{"compound": "bare Rh(111)", "system": "F atom (bonded to Ta, and to Rh of the surface; one of 2 alike) of intact adsorbed TaF5, coverage 1.01 per nm²", "method": "r2SCAN ΔSCF on r2SCAN+rVV10 geometries", "remark": "not checked against measurements", "ΔEB(F 1s) + Φ(adsorbate-free surface), relative to the average over 5 F bonded to Ta in gaseous TaF5 [eV]": -3.88, "initial-state part of the F 1s shift (relative to F bonded to Ta in gaseous TaF5, a mean over 5 such atoms, after adding the adsorbate-free surface's work function) [eV]": -0.89, "final-state (screening) part of the F 1s shift (relative to F bonded to Ta in gaseous TaF5, a mean over 5 such atoms, after adding the adsorbate-free surface's work function) [eV]": -2.99}
{"compound": "borosilicate glass with an atomic ratio B:Si = 4:15 (modeled as Si30B8O72)", "system": "reaction Si-O + H2 → Si-H + H-O of one molecule with one Si-O bond, at one 1.63 Å bond picked for a low transition state and for a low product, with the attacked Si bonded to 4 O, and the leaving O to 1 B and 1 Si at an angle of 137° to the bond, in the product", "method": "r2SCAN+rVV10", "remark": "the glass is a bond-switching model", "atoms-in-molecules (AIM) charge on the Si undergoing attack [e]": 3.12, "leaving O Bader charge [e]": -1.42, "net atomic charge of the molecule's attacking H from Bader analysis [e]": -0.66, "Bader charge on the transferred H atom [e]": 0.63}
{"compound": "Pt2Al3", "space_group": "P-3m1, trigonal", "system": "O at a vacancy of Pt near Pt on Al's site, on one Al 2d site", "method": "r2SCAN + defect scattering theory", "remark": "not checked against measurements", "direction-averaged residual resistivity per atomic percent in the dilute limit [μΩ cm per at.%]": 38.2, "a-axis residual resistivity per atomic percent in the dilute limit [μΩ cm per at.%]": 28.0, "c-axis residual resistivity per atomic percent in the dilute limit [μΩ cm per at.%]": 58.4}
{"compound": "a-Ga-Zn-O (cation ratio Ga:Zn = 2:1)", "system": "O atom (bonded to 2 Ga and 1 Zn; 3.66 Å from the defect) at interstitial H (charge -1; as a hydroxyl; nearest metals Ga at 2.4 Å, Zn at 2.5 Å, Zn at 2.6 Å, Zn at 2.6 Å and Ga at 2.7 Å)", "method": "r²SCAN", "remark": "such values missed their lab check; a learned potential made the glass; metals trap two of the electrons; includes a lasting rearrangement of the glass", "electric quadrupole coupling constant C_Q of the O-17 nucleus [MHz]": 5.26, "EFG asymmetry parameter η": 0.47}
{"compound": "Ta(110) (clean surface)", "system": "ordered monolayer of the carboxylic acid C13H10O2 (R-COOH → RCOO* + ½ H2, R = biphenyl-4-yl), 2-molecule cell, 4.35 molecules/nm²", "method": "rev-vdW-DF2", "remark": "this kind of calculation missed its lab check; such tilts were far too large; a carboxylate has bent over, and binds through its carbon too", "mean polar angle of the tail axes w.r.t. the surface normal [degrees]": 16.5}
{"compound": "gas-phase ion-pair formation e⁻ + Ta(NtBu)(NMe2)2 → Ta(NtBu)(NMe2)⁻ + NMe2⁺ (rearranged) + e⁻", "method": "r2SCAN-D4//ωB97X-D3(BJ)", "remark": "not checked against measurements", "reaction threshold energy from thermochemistry at 0 K [eV]": 9.36}
{"compound": "surface reaction SiHF_ads → SiH_ads + F_ads on NiSi(010) terminated by both Ni and Si atoms (axis convention b < a < c)", "method": "RPBE//rev-vdW-DF2", "remark": "not checked against measurements", "ΔEr (each adsorbed species calculated separately) [eV]": -0.16}
{"compound": "wurtzite-type ZnO containing Sn at 4.17% of cation sites and charge-balancing cation vacancies at 4.17% of cation sites", "system": "zero stress, one Zn44Sn2O48 SQS supercell, coherent switching path through the planar layered-hexagonal structure", "method": "r2SCAN+rVV10", "V‡ per cation site [Å³]": 22.63, "c/a ratio at the transition state": 1.314, "theoretical band-gap energy (at the transition state) [eV]": 1.29}